Computed values

Q: What does r2SCAN+rVV10 give for Rb3Ba2NpSe6 [C2/m]?
A: The number of electrons in occupied 4p states per Rb atom is 6.0, the DOS-weighted average of E − E$_{VBM}$ over occupied Rb 4p states is -10.42 eV, the number of electrons in occupied 5p states per Ba atom is 6.0, the DOS-weighted average of E − E$_{VBM}$ over occupied Ba 5p states is -12.06 eV, the number of electrons in occupied 6d states per Np atom is 2.5 and the number of electrons in occupied 5f states per Np atom is 3.9.